Calculated properties

compound & space group & case & method & remark & substitution energy [eV] \\
\hline
AgZn$_{2}$GaSe$_{4}$ & Pm & point defect $\mathrm{P_{Se}}$ (next to 1 Ga and 3 Zn), 1 in 16 & LDA & doubtful: it includes the strain energy of another functional's geometry & 0.8 \\
MgSc$_{4}$In$_{3}$ & Pmma & point defect $\mathrm{Zr_{Sc}}$ (site 2 of 2), 1 in 16 & GGA-PBEsol & - & 0.3 \\
D0c Pt$_{3}$Al & - & point defect $\mathrm{Au_{Al}}$, 1 in 8 & GGA-PBEsol & - & 3.5 \\
GeSe2 & I-42d & Zn substituting for Ge, 1 in 10 & r²SCAN & - & 1.3 \\
AgBC$_{4}$N$_{4}$ (silver tetracyanoborate) & P$\bar{4}$3m & point defect $\mathrm{Zn_{N}}$, 1 in 16 & LDA & doubtful: it includes the strain energy of another functional's geometry & 5.7 \\
Pb$_{2}$SeTe & Pmm2 & point defect $\mathrm{S_{Se}}$, 1 in 8 & r²SCAN & - & 0.1 \\
C15 NbCr$_{2}$ & - & point defect $\mathrm{Ir_{Cr}}$, 1 in 16 & vdW-DF-cx & doubtful: it includes the strain energy of another functional's geometry & -0.8 \\
FeZrBr$_{6}$ & C2/m & point defect $\mathrm{In_{Fe}}$, 1 in 4 & r2SCAN+rVV10 & doubtful: it includes the strain energy of another functional's geometry & 0.1 \\
Pb3Sn2HgTe6 & Pm & As substituting for Te (next to 5 Pb and 1 Sn), 1 in 12 & HSE & doubtful: it includes the strain energy of another functional's geometry & 1.1 \\
B2 PdCu & Pm-3m & Lu substituting for Pd, 1 in 16 & r2SCAN+SOC & - & -1.9 \\
rhombohedral BiAlO$_{3}$ & - & point defect $\mathrm{Zr_{Al}}$, 1 in 8 & PET-MAD-S 1.6 (machine-learned potential) & - & -0.8 \\
Ag$_{2}$Cu$_{2}$O$_{3}$ & Fddd & point defect $\mathrm{As_{O}}$ (next to 4 Cu), 1 in 12 & LDA & doubtful: it includes the strain energy of another functional's geometry & 2.1 \\
YSc$_{4}$CuS$_{8}$ & R3m & point defect $\mathrm{P_{S}}$ (next to 1 Cu and 3 Sc), 1 in 16 & GGA-PBEsol & - & 2.6 \\
TaCo$_{2}$Al & Fm$\bar{3}$m & point defect $\mathrm{Sb_{Ta}}$, 1 in 8 & GGA-PBEsol & - & 1.5 \\
Mo$_{4}$S$_{2}$Se$_{3}$Te$_{3}$ & P1 & point defect $\mathrm{I_{Te}}$ (site 2 of 3), 1 in 6 & PET-MAD-S 1.6+D3(BJ) (machine-learned potential) & - & 0.5 \\
MoSi2-type Ti$_{2}$Pd & - & point defect $\mathrm{Nb_{Ti}}$, 1 in 18 & PET-MAD-S 1.6 (machine-learned potential) & - & 0.4 \\
ZrPdAl5 & P4/mmm & Pt substituting for Pd, 1 in 4 & optB88-vdW & doubtful: it includes the strain energy of another functional's geometry & -0.7 \\
CaTiO$_{3}$ (calcium titanium oxide) & Imma & point defect $\mathrm{S_{O}}$ (4-fold site), 1 in 24 & r2SCAN+D3(BJ)-ATM & doubtful: it includes the strain energy of another functional's geometry & 4.4 \\
CaV$_{2}$O$_{6}$ (calcium metavanadate) & C2/m & point defect $\mathrm{Se_{O}}$ (site 1 of 3), 1 in 36 & WC & doubtful: it includes the strain energy of another functional's geometry & 3.5 \\
In$_{3}$NP$_{2}$ & Cm & point defect $\mathrm{As_{N}}$ (site 2 of 2), 1 in 6 & r2SCAN+D3(BJ)-ATM & - & -0.9 \\
TiAl3-type Pd3In & I4/mmm & Al substituting for In, 1 in 8 & BEEF-vdW & doubtful: it includes the strain energy of another functional's geometry & -0.5 \\
CaPtAl$_{4}$ & P2$_{1}$/m & point defect $\mathrm{In_{Al}}$ (4-fold site), 1 in 16 & PET-OMat-S (machine-learned potential) & - & 0.7 \\
wurtzite cadmium selenide & - & point defect $\mathrm{Si_{Se}}$, 1 in 18 & GGA-PBEsol & - & 3.8 \\
chalcopyrite cadmium tin phosphide & I$\bar{4}$2d & point defect $\mathrm{Au_{Cd}}$, 1 in 8 & r²SCAN & - & 1.1 \\